Task: estimate the an independent-particle absorption spectrum (r2SCAN+U, shifted to HSE06's gap) result for CuFeO3 in R-3 (gap: HSE06, wavelength: 589, thickness: 500).
Answer: calculated height of the onset of absorption above the band gap 0.09 eV, refractive index at 589 nm 4.08 and birefringence at 589 nm 0.307

Q: What does DFT (r2SCAN) give for ordered Ga$_{0.25}$Al$_{0.75}$N in Pm?
A: The bulk modulus is 207 GPa.

Task: estimate the strained cells' stresses (r2SCAN+rVV10) result for CuMg$_2$InS$_4$ in I$\bar{4}$2m.
Answer: longitudinal modulus, as AMSET was given it 98 GPa

Q: What does phonons at Γ and the response to a field (r2SCAN) give for Mg$_2$BN$_2$Br in C2/c?
A: The static permittivity, as AMSET was given it is 9.0 and the polar phonon's effective energy is 36 meV.